When a (110) slab of Mn2FeSi (space group No. 216) (Mn2FeSi-terminated, with Mn2FeSi beneath) is calculated with r2SCAN, the vacuum work function is 4.74 eV.